anatase TiO2 by AM05 -> calculated min. direct gap 2.415 eV; vs measured: smallest direct gap = 3.5 eV (anatase)
CIn4Cl6O [R3m] by RS-DDH -> calculated min. direct gap 3.647 eV
Al2B3N5 [Imm2], biaxial ε_∥ = +1%, (001) plane by B1WC -> calculated min. direct gap 4.443 eV
HfNa2SeO6 [R-3], lattice parameters set to Na2HfTeO6 values by BLYP -> calculated min. direct gap 1.488 eV